With transition-state theory on r2SCAN+rVV10, we obtain for the reaction MeSH → CH3S* + H* (by C-H scission; MeSH = methanethiol) on clean ruthenium (0001) surface (in-plane cell area 1.01 nm², pressure of the gas 10 Pa) (remark: this method missed its lab check on sticking probabilities; assumes that the H is carried off; with estimated vibrations) a log10 of the net rate per site in s⁻¹ at 150 °C, ignoring competing reactions of 4.6, a log10 of the net rate per site in s⁻¹ at 250 °C, ignoring competing reactions of 4.5, a log10 of the net rate per site in s⁻¹ at 350 °C, ignoring competing reactions of 4.5 and a log10 of the net rate per site in s⁻¹ at 450 °C, ignoring competing reactions of 4.5.
With transition-state theory on rev-vdW-DF2//r2SCAN+rVV10, we obtain for the reaction O-H* + Hf(NO3)4 → O-Hf(NO3)3* + HNO3 on a-SiO2 with a surface OH coverage of 4.1 per nm² (in-plane cell area 1.45 nm², pressure of the gas 10 Pa) (remark: this method missed its lab check on sticking probabilities; one patch of a glass that a learned potential made; the slab has a lower form) a log10 of the net rate per site in s⁻¹ at 150 °C, ignoring competing reactions of -0.6, a log10 of the net rate per site in s⁻¹ at 250 °C, ignoring competing reactions of -0.9, a log10 of the net rate per site in s⁻¹ at 350 °C, ignoring competing reactions of -1.2 and a log10 of the net rate per site in s⁻¹ at 450 °C, ignoring competing reactions of -1.3.
With transition-state theory on rev-vdW-DF2//r2SCAN+rVV10, we obtain for the reaction O-[C3H9Si]* + Ti(NMe2)4 → O-Ti(NMe2)3* + [C3H9Si]NMe2 (Ti(NMe2)4 = tetrakis(dimethylamido)titanium) at a full inhibitor layer of (dimethylamino)trimethylsilane (bound by SiMe3(NMe2) + H* → SiC3H9* + C2H7N; 3.4 per nm²), less one molecule per cell, on a-TiO2 with a surface OH coverage of 4.1 per nm² (in-plane cell area 1.46 nm², pressure of the gas 10 Pa) (remark: not checked against measurements; one patch of a glass that a learned potential made; with estimated vibrations) a log10 of the net rate per site in s⁻¹ at 150 °C, ignoring competing reactions of -23.8, a log10 of the net rate per site in s⁻¹ at 250 °C, ignoring competing reactions of -20.1 and a log10 of the net rate per site in s⁻¹ at 350 °C, ignoring competing reactions of -17.6.
Calculations on the reaction N-H* + Ru(tmm)(CO)3 → N-Ru(CO)3(tmm·H)* (Ru(tmm)(CO)3 = tricarbonyl(trimethylenemethane)ruthenium) at a full inhibitor layer of dichlorodimethylsilane (bound by SiMe2Cl2 + H* → SiC2H6Cl* + HCl; 2.6 per nm²), less one molecule per cell, on amorphous Si3N4 with 4.3 NH2 and 4.3 NH per nm² (1.16 nm² cell, gas at 10 Pa) with transition-state theory on HSE06-D3(BJ)//r2SCAN+rVV10 (remark: not checked against measurements; from a constrained structure, not a true saddle; its edge-sharing tetrahedra may be unusually reactive; one patch of a glass that a learned potential made; the product can fall back, so it assumes a further step that takes 1 s; the slab has a lower form; the true top may be higher; with estimated vibrations) yield a log10 of the net rate per site in s⁻¹ at 150 °C, ignoring competing reactions of -14.0, a log10 of the net rate per site in s⁻¹ at 250 °C, ignoring competing reactions of -13.9 and a log10 of the net rate per site in s⁻¹ at 350 °C, ignoring competing reactions of -13.9.
Calculations on the reaction Hf(NMe2)4 → HfC8H24N4(H)* (in which the surface's O-H bond parts, with what it took from the surface in brackets; Hf(NMe2)4 = tetrakis(dimethylamido)hafnium) at a full inhibitor layer of (dimethylamino)trimethylsilane (bound by SiMe3(NMe2) + H* → SiC3H9* + C2H7N; 2.5 per nm²), less one molecule per cell, on amorphous HfO2 with 6.7 OH per nm² (1.19 nm² cell, gas at 10 Pa) with transition-state theory on ωB97M-V//r2SCAN+rVV10 (remark: not checked against measurements; from a constrained structure, not a true saddle; one patch of a glass that a learned potential made; the product can fall back, so it assumes a further step that takes 1 s; with estimated vibrations) yield a log10 of the net rate per site in s⁻¹ at 150 °C, ignoring competing reactions of -3.9, a log10 of the net rate per site in s⁻¹ at 250 °C, ignoring competing reactions of -7.1 and a log10 of the net rate per site in s⁻¹ at 350 °C, ignoring competing reactions of -9.3.
With transition-state theory on optB88-vdW//r2SCAN+rVV10, we obtain for the reaction MoCl5 → MoCl5* (between the inhibitors) at a full inhibitor layer of aniline (bound by aniline + OH* → C6H6N* + H2O; 3.6 per nm²) on (0001) surface of wurtzite CoO bearing 5.7 bridging OH groups per square nanometre, representing cobalt native oxide (in-plane cell area 1.40 nm², pressure of the gas 10 Pa) (remark: not checked against measurements; from a constrained structure, not a true saddle; its electronic state is in doubt; the adsorbed precursor is ionized, so this holds only at about one per cell; the product can fall back, so it assumes a further step that takes 1 s; the top may be a constrained point on the way into the layer; this method nearly closes the oxide's gap; with estimated vibrations) a log10 of the net rate per site in s⁻¹ at 250 °C, ignoring competing reactions of 4.1, a log10 of the net rate per site in s⁻¹ at 400 °C, ignoring competing reactions of 4.1 and a log10 of the net rate per site in s⁻¹ at 550 °C, ignoring competing reactions of 2.9.
Calculations on the reaction N-H* + RuO4 → N-RuO3(OH)* on AlN(0001) slab in which three of every four top aluminum atoms carry NH2 and the fourth carries NH3 (in-plane cell area 1.00 nm², pressure of the gas 10 Pa) with transition-state theory on HSE06-D3(BJ)//r2SCAN+rVV10 (remark: r2SCAN+rVV10 missed its lab check on sticking probabilities; its electronic state is in doubt; the polar slab has an unscreened field; the product can fall back, so it assumes a further step that takes 1 s) yield a log10 of the net rate per site in s⁻¹ at 150 °C, ignoring competing reactions of -26.0, a log10 of the net rate per site in s⁻¹ at 250 °C, ignoring competing reactions of -23.5, a log10 of the net rate per site in s⁻¹ at 350 °C, ignoring competing reactions of -21.8 and a log10 of the net rate per site in s⁻¹ at 450 °C, ignoring competing reactions of -20.6.
Calculations on the reaction [C4H3N]H* + Hf(NMe2)4 → [C4H3N]Hf(NMe2)3* + HNMe2 (Hf(NMe2)4 = tetrakis(dimethylamido)hafnium) at a full inhibitor layer of pyrrole (bound by pyrrole → C4H4N* + ½ H2; 4.7 per nm²), less one molecule per cell, on clean tungsten (110) surface (in-plane cell area 1.48 nm², pressure of the gas 10 Pa) with transition-state theory on rev-vdW-DF2//r2SCAN+rVV10 (remark: not checked against measurements; with estimated vibrations) yield a log10 of the net rate per site in s⁻¹ at 150 °C, ignoring competing reactions of 2.5, a log10 of the net rate per site in s⁻¹ at 250 °C, ignoring competing reactions of 0.7 and a log10 of the net rate per site in s⁻¹ at 350 °C, ignoring competing reactions of -0.5.
Calculations on the reaction pyrrole → C4H4N* + H* (by C-H scission, with the H going to the surface's N) on pristine (100) surface of TiN (in-plane cell area 1.16 nm², pressure of the gas 10 Pa) with transition-state theory on r2SCAN+rVV10 (remark: this method missed its lab check on sticking probabilities; its electronic state is in doubt; the product can fall back, so it assumes a further step that takes 1 s; with estimated vibrations) yield a log10 of the net rate per site in s⁻¹ at 150 °C, ignoring competing reactions of -16.3, a log10 of the net rate per site in s⁻¹ at 250 °C, ignoring competing reactions of -15.6, a log10 of the net rate per site in s⁻¹ at 350 °C, ignoring competing reactions of -15.1 and a log10 of the net rate per site in s⁻¹ at 450 °C, ignoring competing reactions of -14.7.
With transition-state theory on HSE06-D3(BJ)//r2SCAN+rVV10, we obtain for the reaction MoCl5 → MoCl4* + Cl* at a full inhibitor layer of pyrrole (bound by pyrrole + OH* → C4H4N* + H2O; 2.7 per nm²) on a-Al2O3 with a surface OH coverage of 7.2 per nm² (in-plane cell area 1.11 nm², pressure of the gas 10 Pa) (remark: not checked against measurements; its electronic state is in doubt; one patch of a glass that a learned potential made; the product can fall back, so it assumes a further step that takes 1 s; the slab has a lower form; with estimated vibrations) a log10 of the net rate per site in s⁻¹ at 250 °C, ignoring competing reactions of -8.9, a log10 of the net rate per site in s⁻¹ at 400 °C, ignoring competing reactions of -9.6 and a log10 of the net rate per site in s⁻¹ at 550 °C, ignoring competing reactions of -10.4.
With transition-state theory on r2SCAN+rVV10, we obtain for the reaction RuCp2 → C10H9Ru* + H* (by C-H scission; RuCp2 = bis(cyclopentadienyl)ruthenium) at a full inhibitor layer of acetic acid (bound by AcOH → C2H3O2* + ½ H2; 6.7 per nm²), less one molecule per cell, on clean copper (111) surface (in-plane cell area 1.48 nm², pressure of the gas 10 Pa) (remark: not checked against measurements; an unconfirmed saddle; assumes that the H is carried off; the inhibitors move aside, over an unknown barrier; with estimated vibrations) a log10 of the net rate per site in s⁻¹ at 150 °C, ignoring competing reactions of -19.5, a log10 of the net rate per site in s⁻¹ at 250 °C, ignoring competing reactions of -15.7 and a log10 of the net rate per site in s⁻¹ at 350 °C, ignoring competing reactions of -13.1.
Calculations on the reaction Hf(NMe2)4 → Hf(NMe2)3* + NMe2* (Hf(NMe2)4 = tetrakis(dimethylamido)hafnium) on a-Ta2O5 with a surface OH coverage of 4.7 per nm² (in-plane cell area 1.27 nm², pressure of the gas 10 Pa) with transition-state theory on optB88-vdW//r2SCAN+rVV10 (remark: r2SCAN+rVV10 missed its lab check on sticking probabilities; crowded by its periodic images; one patch of a glass that a learned potential made; the product can fall back, so it assumes a further step that takes 1 s; the slab has a lower form; with estimated vibrations) yield a log10 of the net rate per site in s⁻¹ at 150 °C, ignoring competing reactions of -2.2, a log10 of the net rate per site in s⁻¹ at 250 °C, ignoring competing reactions of -2.0, a log10 of the net rate per site in s⁻¹ at 350 °C, ignoring competing reactions of -4.2 and a log10 of the net rate per site in s⁻¹ at 450 °C, ignoring competing reactions of -6.4.
Calculations on the reaction MoOCl4 → MoCl4* + O* at a full inhibitor layer of aniline (bound by aniline → C6H6N* + ½ H2; 2.6 per nm²) on clean molybdenum (110) surface (in-plane cell area 1.54 nm², pressure of the gas 10 Pa) with transition-state theory on r2SCAN+rVV10 (remark: not checked against measurements; each molecule is taken to wait as the bound ion; from a constrained structure, not a true saddle; the adsorbed precursor is ionized, so this holds only at about one per cell; the product can fall back, so it assumes a further step that takes 1 s; with estimated vibrations) yield a log10 of the net rate per site in s⁻¹ at 250 °C, ignoring competing reactions of -2.0, a log10 of the net rate per site in s⁻¹ at 400 °C, ignoring competing reactions of -1.6 and a log10 of the net rate per site in s⁻¹ at 550 °C, ignoring competing reactions of -1.5.
Calculations on the reaction C4H9S* → C4H8 + SH* at a full inhibitor layer of butanethiol (bound by BuSH + OH* → C4H9S* + H2O; 5.6 per nm²) on Cu2O(100) with 5.6 bridging OH per nm² (a model of copper's native oxide) (1.43 nm² cell) with transition-state theory on r2SCAN+rVV10 (remark: this method missed its lab check on layers' densities and losses) yield a log10 of the net rate per site in s⁻¹ at 150 °C, ignoring competing reactions of -14.8, a log10 of the net rate per site in s⁻¹ at 250 °C, ignoring competing reactions of -9.5, a log10 of the net rate per site in s⁻¹ at 350 °C, ignoring competing reactions of -5.8 and a log10 of the net rate per site in s⁻¹ at 450 °C, ignoring competing reactions of -3.2.
With transition-state theory on optB88-vdW//r2SCAN+rVV10, we obtain for the reaction Si-H* + butanal → Si-(butanal·H)* on Si(100)-(2×1):H with one H per dimer atom (in-plane cell area 1.18 nm², pressure of the gas 10 Pa) (remark: r2SCAN+rVV10 missed its lab check on sticking probabilities) a log10 of the net rate per site in s⁻¹ at 150 °C, ignoring competing reactions of -9.4, a log10 of the net rate per site in s⁻¹ at 250 °C, ignoring competing reactions of -7.7, a log10 of the net rate per site in s⁻¹ at 350 °C, ignoring competing reactions of -6.5 and a log10 of the net rate per site in s⁻¹ at 450 °C, ignoring competing reactions of -5.7.